Computed values

TaCl₅ + SiH₂Cl₂ → Ta(SiHCl₂)Cl₄ + HCl (silylation, gas phase) / ωB97X-D3(BJ) / Ta-Si distance (new bond in the first product): 2.55 Å / Ta-Si Mayer bond order (new bond in the first product): 0.86 / Hirshfeld charge on the Ta in the first product: 0.46 e / H-Cl distance (new bond in the second product): 1.28 Å / H-Cl Mayer bond order (new bond in the second product): 0.99
CHCCHCHCHC* on Si-terminated IrSi(011) (setting with b < a < c) / rev-vdW-DF2 / shortest bond from adsorbate C to surface Si: 1.80 Å / shortest bond from adsorbate C to surface Ir: 2.10 Å / longest C-C bond length within the adsorbate: 1.44 Å
fluorinated α-Al2O3(1-102), with 8.2 terminal F and 8.2 bridging F per nm², surface Al atom (bonded to 5 O and F; 3.2 Å below the surface's top heavy atom; one of 10 alike) / r2SCAN+rVV10 (remark: the surface is metastable, as it has a lower form) / shortest bond length Al-O: 1.83 Å / longest bond length Al-O: 2.00 Å / bond length Al-F: 1.94 Å
amorphous SiO₂ surface with an OH density of 4.1 nm⁻², inhibitor layer of trichloro(propyl)silane (bound by Si(nPr)Cl3 + H* → SiC3H7Cl2* + HCl), lateral cell area: 1.45 nm² / HSE06-D3(BJ)//r2SCAN+rVV10 (remark: r2SCAN+rVV10 missed its lab check on layers' densities and losses; one patch of a glass that a learned potential made; the slab has a lower form; this layer may not form) / saturation coverage (until sites run out or further molecules gain over 0.5 eV less than the first): 2.1 molecules per nm²
non-resonant production of the Ba⁺/I⁻ ion pair by electron impact on gaseous BaI / B2GP-PLYP-D3(BJ)//ωB97X-D3(BJ) (remark: not checked against measurements; the neutral has a lower form) / thermochemical threshold energy at 0 K: 5.72 eV
a Si dangling bond (backed by three N) with added H near the interface of SiO2 on Si3N4 (model 2), 5.4 Å into the amorphous Si3N4 from interface 1 / DFT-r2SCAN (remark: one site in one model; the defect moves or rebonds away from this site; a lower structure may be missing; not checked against measurements) / binding energy (positive if bound) relative to a free H atom (Fermi level at mid-gap of amorphous Si3N4): 2.57 eV / binding energy (positive if bound) relative to a free H atom (Fermi level at the CBM of amorphous Si3N4): 0.79 eV
pristine Ru(0001), reaction [C5H6O2]H* + HfCp(NMe2)3 → [C5H6O2]Hf(C5H5)(NMe2)2* + HNMe2 (HfCp(NMe2)3 = (cyclopentadienyl)tris(dimethylamido)hafnium) at a full inhibitor layer of acetylacetone (enol) (bound by Hacac → C5H7O2* + ½ H2; 2.5 per nm²), supercell area 1.57 nm², p_gas = 10 Pa / transition-state theory on r2SCAN+rVV10 (remark: not checked against measurements; with estimated vibrations) / log10 of the net rate per site in s⁻¹, ignoring competing reactions (150 °C): -2.0 / log10 of the net rate per site in s⁻¹, ignoring competing reactions (250 °C): -3.0 / log10 of the net rate per site in s⁻¹, ignoring competing reactions (350 °C): -3.6
one N atom replacing one O atom in amorphous In-Ga-Zn oxide (In:Ga:Zn atomic ratio 4:2:3), O site, first shell in the undefected cell: 2 Ga at 1.89, 1.92 Å + 2 In at 2.29, 2.30 Å / DFT-HSE06 (remark: a learned potential made the glass; not checked against measurements, and a related check on crystals missed; the RPA puts such levels lower in energy; one site in one model) / transition level below conduction band (+1/-1): 0.72 eV
gas-phase reaction VBr4 + H2O → VBr3(OH) + HBr / ωB97M-V//PBE0-D3(BJ) (remark: not checked against measurements; the barrier from the reactants' complex may be much higher) / activation enthalpy at 298 K (one step, from separated reactants): 42.5 kJ/mol / Gibbs energy of activation at 298 K and 1 bar (one step, from separated reactants): 83 kJ/mol / Gibbs energy of activation at 500 K and 1 bar (one step, from separated reactants): 111 kJ/mol / Gibbs energy of activation at 700 K and 1 bar (one step, from separated reactants): 138 kJ/mol
the reaction CH3CH2CH2CH2* → CH3CH2CH2CH* + H* on Al-terminated RuAl(100) / harmonic transition-state theory on r2SCAN+rVV10//rev-vdW-DF2 (remark: the same calculation in rev-vdW-DF2 missed its lab check on barriers) / log10 of the forward rate constant in s⁻¹ (200 °C): -5.8 / log10 of the forward rate constant in s⁻¹ (300 °C): -2.6 / log10 of the forward rate constant in s⁻¹ (400 °C): -0.2 / log10 of the backward rate constant in s⁻¹ (300 °C, per site at unit coverages): 5.9
polar orthorhombic (Pca21) HfO2, (101) film at -2% biaxial strain / r2SCAN+rVV10 / effective coordination number of Hf: 6.8 / mean bond length of Hf: 2.117 Å / effective coordination number of O: 3.4 / mean bond length of O: 2.116 Å
gaseous RuH(SiH3)(cod)(CO)2, cod: 1,5-cyclooctadiene / ωB97X-D3(BJ) / dipole moment: 3.81 D